MgZrPdZn (F-43m)
functional: PET-OMat-S (machine-learned potential)
polycrystalline longitudinal sound velocity: 4.817 km s⁻¹
shear sound speed (polycrystalline): 2.459 km s⁻¹
elastic-constant Debye temperature TD: 315.3 K

Ga2Al3PAs4 (Imm2)
functional: GGA-PBEsol
polycrystalline longitudinal sound velocity: 5.630 km s⁻¹
shear sound speed (polycrystalline): 3.207 km s⁻¹
elastic-constant Debye temperature TD: 377.2 K

TaMnCoGa (F-43m)
functional: MACE-MPA-0 (machine-learned potential)
polycrystalline longitudinal sound velocity: 5.333 km s⁻¹
shear sound speed (polycrystalline): 2.792 km s⁻¹
elastic-constant Debye temperature TD: 392.3 K

IrRhZnIn (P-43m)
functional: r2SCAN meta-GGA
polycrystalline longitudinal sound velocity: 4.868 km s⁻¹
shear sound speed (polycrystalline): 2.539 km s⁻¹
elastic-constant Debye temperature TD: 343.0 K

Ti5FeN6 (C2/m)
functional: GGA-PBEsol
remark: not the ground state
polycrystalline longitudinal sound velocity: 9.602 km s⁻¹
shear sound speed (polycrystalline): 5.600 km s⁻¹
elastic-constant Debye temperature TD: 881.0 K

Mg2GeO4 (Fd-3m)
functional: rigid-ion Morse (force field)
polycrystalline longitudinal sound velocity: 8.186 km s⁻¹
shear sound speed (polycrystalline): 4.484 km s⁻¹
elastic-constant Debye temperature TD: 682.6 K
expt.: longitudinal speed of sound = 8.54 km/s (spinel, polycrystal), transverse speed of sound = 4.9 km/s (spinel, polycrystal)

Cs3RbGd4Se8 (R-3m)
functional: GGA-PBEsol
polycrystalline longitudinal sound velocity: 3.402 km s⁻¹
shear sound speed (polycrystalline): 1.952 km s⁻¹
elastic-constant Debye temperature TD: 204.3 K

GaAl2In3P3Sb3 (Pmm2)
functional: PET-MAD-S 1.6 (machine-learned potential)
polycrystalline longitudinal sound velocity: 4.503 km s⁻¹
shear sound speed (polycrystalline): 2.492 km s⁻¹
elastic-constant Debye temperature TD: 275.3 K

MoPd12 (Im-3)
functional: MEAM (force field)
polycrystalline longitudinal sound velocity: 4.585 km s⁻¹
shear sound speed (polycrystalline): 2.001 km s⁻¹
elastic-constant Debye temperature TD: 270.2 K

Sc6In2N (Fm-3m)
functional: PET-MAD-S 1.6 (machine-learned potential)
polycrystalline longitudinal sound velocity: 5.410 km s⁻¹
shear sound speed (polycrystalline): 3.162 km s⁻¹
elastic-constant Debye temperature TD: 383.4 K

In3Ga5P4As4 (Cm)
functional: MACE-MPA-0+D3(BJ) (machine-learned potential)
polycrystalline longitudinal sound velocity: 4.832 km s⁻¹
shear sound speed (polycrystalline): 2.556 km s⁻¹
elastic-constant Debye temperature TD: 296.4 K

Cs4Mg2SnSi (Amm2)
functional: GGA-PBEsol
polycrystalline longitudinal sound velocity: 2.359 km s⁻¹
shear sound speed (polycrystalline): 1.245 km s⁻¹
elastic-constant Debye temperature TD: 118.4 K